formula & space group & case & theory & result \\
\hline
Sn2Se3S & P-1, triclinic & - & HSE06 & electronic contribution to the dielectric constant 7.48; refractive index 2.73; birefringence 0.597; reflectance in the transparent region below the gap 0.216; electronic polarizability 25.4 Å³ per formula unit \\
Ba2Ge5Si3O18 & P-6, hexagonal & valence-band holes & r²SCAN+SOC & thermoelectric power (TEP) at 300 K with doping of 1e+18 per cubic centimetre 706 μV K⁻¹; thermoelectric power (TEP) at 300 K with doping of 1e+19 per cubic centimetre 507 μV K⁻¹; thermoelectric power (TEP) at 300 K with doping of 1e+20 per cubic centimetre 309 μV K⁻¹; thermoelectric power (TEP) at 300 K with doping of 1e+21 per cubic centimetre 110 μV K⁻¹ \\